Simulation summary

r2SCAN+rVV10 and r2SCAN predicts that Ag2ScGaSe4 (I-4) (remark: signs depend on the cell's orientation) has a piezo coefficient d14 of 15.9 pC/N, a piezo coefficient d15 of -3.6 pC/N, a piezo coefficient d31 of -3.9 pC/N and a piezo coefficient d36 of 1.1 pC/N.
r2SCAN+U gives CaCu<sub>3</sub>Fe<sub>2</sub>Sb<sub>2</sub>O<sub>12</sub> (Pn-3) (at 300 kelvin) a cubic force at classical thermal amplitudes (% of harmonic) of 15, a four-phonon percentage of the total scattering rate of heat-carrying phonons of 6 and a tunnelling contribution as a percentage of thermal conductivity of 9.
DFT-HSE06 gives SmAuSn (P6<sub>3</sub>mc) a number density of carriers of each sign without doping at 300 K of 1.9e+20 per cm³, a number density of carriers of each sign without doping at 600 K of 2.1e+20 per cm³ and a number density of carriers of each sign without doping at 900 K of 2.6e+20 per cm³.
r2SCAN+rVV10 gives Ag<sub>2</sub>ZnSnTe<sub>2</sub>S<sub>2</sub> (Fmm2) (at 300 kelvin) a median mean free path of heat-carrying phonons of 8.0 nm, a median v<sub>g</sub> of heat-carrying phonons of 1.4 km/s and a median lifetime of heat-carrying phonons of 6.3 ps.
r2SCAN with spin–orbit coupling gives holes in CaPd3O4 (Pm-3n) (remark: The undoped crystal's own electrons and holes change the coefficient by 10 μV/K or more up to 10²⁰ per cm³ at 300 K, up to 10²¹ at 600 K and up to 10²¹ at 900 K, and the second set's often at heavier doping and lower temperature too. Those values, of which some even have their sign reversed, hang on the overlap, and on giving electrons and holes the same relaxation time. r2SCAN can close a real gap) a thermopower at 900 K for a doping level of 1e+18 cm⁻³ of 26 μV/K, a thermopower at 900 K for a doping level of 1e+19 cm⁻³ of 27 μV/K, a thermopower at 900 K for a doping level of 1e+20 cm⁻³ of 34 μV/K and a thermopower at 900 K for a doping level of 1e+21 cm⁻³ of 84 μV/K.
r2SCAN with spin–orbit coupling predicts that holes in PbGaO(BO<sub>3</sub>) (Pnma) has a (S²σ/τ)_max at T = 300 K of 8.7 ×10¹⁰ W/(m K² s), a (S²σ/τ)_max at T = 600 K of 19 ×10¹⁰ W/(m K² s) and a (S²σ/τ)_max at T = 900 K of 25 ×10¹⁰ W/(m K² s).
DFT-r2SCAN predicts that SrCa(CO<sub>3</sub>)<sub>2</sub> (Pmc2<sub>1</sub>) (remark: without LO-TO splitting) has a highest phonon wavenumber at q = 0 (without LO–TO splitting) of 1553 cm⁻¹.
r2SCAN with spin–orbit coupling predicts that NbO<sub>2</sub> (C2/m) (remark: The undoped crystal's own electrons and holes change the coefficient by 10 μV/K or more up to 10²¹ per cm³ at 300 K, up to 10²¹ at 600 K and up to 10²¹ at 900 K, and the second set's often at heavier doping and lower temperature too. Those values, of which some even have their sign reversed, hang on the overlap, and on giving electrons and holes the same relaxation time. r2SCAN can close a real gap. HSE06 gives these bands a gap of 0.33 eV) has a 300 K undoped thermopower along the axis of third-highest σ of 24 μV/K, a 600 K undoped thermopower along the axis of third-highest σ of 0 μV/K and a 900 K undoped thermopower along the axis of third-highest σ of -28 μV/K.
r2SCAN+rVV10 gives LaAgGeTe<sub>3</sub> (P2<sub>1</sub>/m) (at 300 kelvin) a median mean free path of heat-carrying phonons of 15 nm, a median v<sub>g</sub> of heat-carrying phonons of 1.5 km/s and a median lifetime of heat-carrying phonons of 9.0 ps.
DFT-r2SCAN gives MgInAlF<sub>6</sub> (P312) (at 300 kelvin) an a-axis lattice thermal conductivity of a single 100 nm grain of 1.8 W m-1 K-1, a b-axis κ<sub>ph</sub> within one 100 nm crystallite of 1.8 W m-1 K-1 and a grain-interior phonon thermal conductivity parallel to c at 100 nm grain size of 0.42 W m-1 K-1.
DFT-r2SCAN predicts that Ag<sub>2</sub>InAlO<sub>4</sub> (P-3m1) has a band center of the strongest IR absorption of 572 cm⁻¹, a maximum IR mode intensity of 1753 km/mol, an infrared intensity sum of 4797 km/mol and an ω<sub>LO</sub>,max of 740 cm⁻¹.
DFT-r2SCAN predicts that Tb<sub>3</sub>FeAlS<sub>7</sub> (P6<sub>3</sub>) has a √⟨u_c²⟩ of S at 298 K of 0.090 angstrom and a √⟨u_⊥c²⟩ of S at 298 K of 0.090 angstrom.
r2SCAN and HSE06 gives CaLa<sub>2</sub>RuO<sub>6</sub> (P2<sub>1</sub>/c) a high-frequency dielectric constant of 4.71, an ε<sub>ion</sub> of 16.6, an optical refractive index of 2.17, a birefringence Δn of 0.047, a sub-bandgap reflectance of 0.136 and an electronic contribution to the polarizability of 18.1 Å³ per formula unit.
r2SCAN+U gives Sr<sub>2</sub>MnSi<sub>2</sub>O<sub>7</sub> melilite a phonon cut-off frequency ν<sub>max</sub> of 1064 cm⁻¹, a maximum ω<sub>LO</sub>(Γ) of 1061 cm⁻¹, an average phonon frequency ⟨ω⟩ of 410 cm⁻¹, a T<sub>D</sub> derived from the average phonon frequency of 786 K, a maximum phonon gap of 169 cm⁻¹ and a vibrational energy at 0 K of 76.2 meV/atom.
r2SCAN+rVV10 gives C<sub>4</sub>H<sub>8</sub>Li<sub>2</sub>O<sub>8</sub> (P-1) an average on-site force constant of Li of 80 N/m, an average on-site force constant of H of 239 N/m, an average on-site force constant of C of 830 N/m and an average on-site force constant of O of 473 N/m.
r2SCAN with spin–orbit coupling gives TaPtAl (F-43m) (remark: The undoped crystal's own electrons and holes change the coefficient by 10 μV/K or more up to 10¹⁸ per cm³ at 600 K and up to 10¹⁹ at 900 K, and the second set's often at heavier doping and lower temperature too. Those values hang on the gap, and on giving electrons and holes the same relaxation time. HSE06 gives these bands a gap of 1.12 eV) an undoped Seebeck coefficient at 600 K in the density-of-states scattering model of -514 μV/K and an undoped Seebeck coefficient at 900 K in the density-of-states scattering model of -347 μV/K.
DFT-r2SCAN gives YTiSbO<sub>6</sub> (P312) an average on-site force constant of Y of 172 N/m, an average on-site force constant of Ti of 335 N/m, an average on-site force constant of Sb of 604 N/m and an average on-site force constant of O of 218 N/m.
r2SCAN+U gives NaFePO<sub>4</sub> (Pnma) (at 600 kelvin) a cubic force at classical thermal amplitudes (% of harmonic) of 20, a four-phonon percentage of the total scattering rate of heat-carrying phonons of 18 and a tunnelling contribution as a percentage of thermal conductivity of 33.
DFT-r2SCAN gives Sr2BiVO6 (Cmc21) (at 300 K) an a-axis lattice thermal conductivity of a single 100 nm grain of 1.2 W m-1 K-1, a b-axis κ<sub>ph</sub> within one 100 nm crystallite of 0.70 W m-1 K-1 and a grain-interior phonon thermal conductivity parallel to c at 100 nm grain size of 2.1 W m-1 K-1.
HSE06 with spin–orbit coupling gives n-type conduction in La<sub>3</sub>AgO<sub>6</sub> (P2/m) a thermopower at 900 K for a doping level of 1e+18 cm⁻³ of -705 μV/K, a thermopower at 900 K for a doping level of 1e+19 cm⁻³ of -506 μV/K, a thermopower at 900 K for a doping level of 1e+20 cm⁻³ of -309 μV/K and a thermopower at 900 K for a doping level of 1e+21 cm⁻³ of -117 μV/K.
r2SCAN with spin–orbit coupling gives Ca<sub>2</sub>HfZrN<sub>4</sub> (P2/m) (remark: The undoped crystal's own electrons and holes change the coefficient by 10 μV/K or more up to 10¹⁸ per cm³ at 900 K, and the second set's often at heavier doping and lower temperature too. Those values hang on the gap, and on giving electrons and holes the same relaxation time. r2SCAN usually makes a gap too narrow. HSE06 gives these bands a gap of 1.37 eV) a thermopower S (undoped, T = 600 K) of -249 μV/K and a thermopower S (undoped, T = 900 K) of -204 μV/K.
DFT-r2SCAN predicts that LaBiO4 (P21/c) has a static k value of 18.
r2SCAN+U predicts that CrBO3 (R-3c) has a Cr RMS displacement per axis at 298 K of 0.051 angstrom, a B RMS displacement per axis at 298 K of 0.061 angstrom and an O RMS displacement per axis at 298 K of 0.064 angstrom.
DFT-r2SCAN gives Er<sub>2</sub>O<sub>2</sub>(CN<sub>2</sub>) (P-3m1) (at 300 kelvin) a frequency at 50% cumulative lattice thermal conductivity of 75 cm⁻¹ and a frequency at 90% cumulative lattice thermal conductivity of 168 cm⁻¹.